formula & space group & system & method & remark & result \\
\hline
monoclinic HfO₂ & P2₁/c, No. 14 & As_Hf, net spin 0 μB at charge +1 and 1 μB at charge 0 & HSE06 & one charge is never the lowest (negative U); the host also self-traps holes; such values missed their lab check & spectral width of the emission at T = 0 K (h⁺ capture, initial q = 0) 0.50 eV \\
gaseous MoO(OEt) & - & name: ethoxooxomolybdenum & binary-encounter-Bethe (BEB) theory on Hartree-Fock orbitals with an ωB97M-V threshold & not checked against measurements; Hartree-Fock's electronic state may differ from DFT's & total electron ionization cross section at 8 eV 0.0427 Å²; total electron ionization cross section at 10 eV 0.308 Å²; total electron ionization cross section at 12 eV 0.637 Å²; total electron ionization cross section at 15 eV 1.57 Å²; total electron ionization cross section at 20 eV 4.07 Å²; total electron ionization cross section at 30 eV 7.88 Å² \\
dissociation of adsorbed Ta(CH₃O)₂ into adsorbed Ta(CH₃O) and CH₃O on the Al-terminated Al₃Ta(110) surface & - & - & harmonic transition-state theory on r2SCAN+rVV10//rev-vdW-DF2 & the same calculation in rev-vdW-DF2 missed its lab check on barriers; the saddle has no imaginary mode on a rigid slab; an earlier saddle may be higher & log10 of the rate constant of the forward reaction in s⁻¹ at 200 °C 4.6; log10 of the rate constant of the forward reaction in s⁻¹ at 300 °C 6.0; log10 of the rate constant of the forward reaction in s⁻¹ at 400 °C 7.0; log10 of the backward rate constant in site⁻¹ s⁻¹ at 300 °C and unit coverages 7.6 \\
rearranged form of amorphous InGaZnO4 with OH, after adsorbing 6.9 HCl per nm² & - & removal of one surface atom as ZnCl2(g), 1.16 nm² cell & rev-vdW-DF2//r2SCAN+rVV10 & not checked against measurements; a rebuilt layer, which a real surface needn't reach; an upper bound; one patch of a glass that a learned potential made & minimum removal energy over the sites sampled, any ligands coming from the surface 1.38 eV \\
OH-terminated α-cristobalite SiO₂(101), 4.9 single SiOH/nm² & - & reaction O-Hf(NEt2)3* → O-HfH(NEt2)2* + EtN=CHMe (β-hydride elimination; following O-H* + Hf(NEt2)4 → O-Hf(NEt2)3* + HNEt2; the grafted Hf is bonded to one O and one OH of the surface), 1.63 nm² cell & ωB97M-V//r2SCAN+rVV10 & not checked against measurements; other bonds change too & E_rxn, adsorbed final state, no desorption 1.69 eV \\
Si(100)-(2×1), with one H on each dimer atom & - & etch step (*O)(*Si)(*SiH)SiH + H(g) → (*O)(*SiH)SiH2 + *Si• (H• breaking the Si-Si back bond; O inserted in one of its back bonds), 1.18 nm² cell & r2SCAN+rVV10 & its k-points omit Γ, so the gap may be too wide & theoretical pre-reaction bandgap of the thin slab with surface states 1.86 eV; theoretical HOMO–LUMO gap of the thin slab after the step (including surface states, any gaseous product removed) 0.99 eV \\
Si₂Cl₆ on the bare (001) surface of TiSi₂ in the C54 structure & - & coverage 0.64 per nm², reacted: split into Si2Cl2 (on Si and Ti), 3 × Cl (on Ti) and Cl (on Si and Ti), 4 Si-Cl bonds opened & optB88-vdW & not checked against measurements; the thin slab distorts; the surface is metastable, as it has a lower form; other products may be lower & energy change on reactive adsorption of the gas-phase molecule (negative if exothermic) -4.84 eV \\
gas-phase reaction TeH(SiH3) → TeH + SiH3 & - & - & PBE0-D3(BJ) & spin-orbit coupling is treated only roughly & ΔH_diss(298 K) of the bond 258.1 kJ mol⁻¹; reaction entropy ΔS_r (298 K, 1 bar) 132 J/(mol K) \\